[r²SCAN] Na₂EuSiO₄ (space group I4̄2m): electron density-of-states effective mass = 0.27 mₑ, effective density of states in the conduction band at 300 K = 3.5e+18 per cm³, energy separation to the next conduction band of the same spin = 0.85 eV, separation between E_c↑ and E_c↓ = 0.32 eV, DOS effective mass m*_DOS (holes) = 38 mₑ, effective DOS N_v (T = 300 K) = 5.9e+21 per cm³
[r²SCAN] KCa₂TcN₄ (space group Pmn2₁): electron density-of-states effective mass = 6.3 mₑ, effective density of states in the conduction band at 300 K = 4e+20 per cm³, energy separation between the two lowest conduction bands = 0.00 eV, hole mass = 9.0 mₑ, DOS effective mass m*_DOS (holes) = 8.6 mₑ, effective DOS N_v (T = 300 K) = 6.4e+20 per cm³
[r2SCAN+U] Cr(BF₄)₂ (space group C2/c): electron density-of-states effective mass = 11 mₑ, effective density of states in the conduction band at 300 K = 9e+20 per cm³, energy separation to the next conduction band of the same spin = 0.07 eV, separation between E_c↑ and E_c↓ = 2.31 eV, hole mass = 17 mₑ, DOS effective mass m*_DOS (holes) = 10 mₑ
[r²SCAN] Li₃Y₂PuS₆ (space group C2/m): electron density-of-states effective mass = 11 mₑ, effective density of states in the conduction band at 300 K = 9.8e+20 per cm³, energy separation to the next conduction band of the same spin = 0.00 eV, separation between E_c↑ and E_c↓ = 0.41 eV, hole mass = 44 mₑ, DOS effective mass m*_DOS (holes) = 12 mₑ
[r2SCAN+rVV10] CaAgScTe₃ (space group P2₁/m): electron density-of-states effective mass = 0.59 mₑ, effective density of states in the conduction band at 300 K = 1.1e+19 per cm³, energy separation between the two lowest conduction bands = 0.20 eV, hole mass = 0.37 mₑ, DOS effective mass m*_DOS (holes) = 0.57 mₑ, effective DOS N_v (T = 300 K) = 1.1e+19 per cm³
[r2SCAN+rVV10] C8H2O4Cl4 (space group P21/c): electron density-of-states effective mass = 11 mₑ, effective density of states in the conduction band at 300 K = 9.7e+20 per cm³, energy separation between the two lowest conduction bands = 0.00 eV, hole mass = 5.3 mₑ, DOS effective mass m*_DOS (holes) = 11 mₑ, effective DOS N_v (T = 300 K) = 9.5e+20 per cm³
[r²SCAN] strontium chromate (space group I4₁/amd): electron density-of-states effective mass = 1.5 mₑ, effective density of states in the conduction band at 300 K = 4.6e+19 per cm³, energy separation between the two lowest conduction bands = 0.30 eV, hole mass = 5.6 mₑ, DOS effective mass m*_DOS (holes) = 7.2 mₑ, effective DOS N_v (T = 300 K) = 4.9e+20 per cm³
[r2SCAN+U] Mn₃Cr₂Nb(PO₄)₆ (space group P1): electron density-of-states effective mass = 7.0 mₑ, effective density of states in the conduction band at 300 K = 4.6e+20 per cm³, energy separation to the next conduction band of the same spin = 0.21 eV, hole mass = 19 mₑ, DOS effective mass m*_DOS (holes) = 10 mₑ, effective DOS N_v (T = 300 K) = 8.5e+20 per cm³
[r2SCAN+rVV10] LiInSn2Br6 (space group R3): electron density-of-states effective mass = 0.77 mₑ, effective density of states in the conduction band at 300 K = 1.7e+19 per cm³, energy separation between the two lowest conduction bands = 0.03 eV, hole mass = 0.47 mₑ, DOS effective mass m*_DOS (holes) = 0.44 mₑ, effective DOS N_v (T = 300 K) = 7.3e+18 per cm³
[r²SCAN] CsTa2(P3O10)(PO4)2 (space group P-1): electron density-of-states effective mass = 5.0 mₑ, effective density of states in the conduction band at 300 K = 2.8e+20 per cm³, energy separation between the two lowest conduction bands = 0.02 eV, DOS effective mass m*_DOS (holes) = 19 mₑ, effective DOS N_v (T = 300 K) = 2.1e+21 per cm³, energy separation between the two highest valence bands = 0.02 eV
[r²SCAN] AcSc(BO3)2 (space group R-3): electron density-of-states effective mass = 5.2 mₑ, effective density of states in the conduction band at 300 K = 3e+20 per cm³, energy separation between the two lowest conduction bands = 0.24 eV, hole mass = 5.0 mₑ, DOS effective mass m*_DOS (holes) = 7.8 mₑ, effective DOS N_v (T = 300 K) = 5.5e+20 per cm³
[r2SCAN+rVV10] C₃H₇N₂O₄PS (space group P2₁/c): electron density-of-states effective mass = 7.8 mₑ, effective density of states in the conduction band at 300 K = 5.5e+20 per cm³, energy separation between the two lowest conduction bands = 0.00 eV, hole mass = 24 mₑ, DOS effective mass m*_DOS (holes) = 20 mₑ, effective DOS N_v (T = 300 K) = 2.2e+21 per cm³